DFT results

[r2SCAN with semicore states] a-InGaZnO₄ model prepared by cooling at 270 K/ps, O atom (bonded to 2 Ga and 2 Zn at 1.90 to 2.26 Å), non-defective cell, melt-quench realization 3 (remark: such values missed their lab check; a learned potential made the glass): quadrupole coupling C_Q of ¹⁷O = 4.40 MHz
[HSE06] beta-gallium(III) oxide, substitutional Ni impurity at the Ga site, charge 0, spin 1/2, on the Ga site with 6 O at a mean 2.00 Å, about C1 symmetry, nucleus: O with 3 Ga at 1.85 to 2.03 Å and 1 Ni at 2.12 Å, 2.12 Å from the atom with the most spin: net p spin on the atom (in its PAW sphere) = 0.060 electrons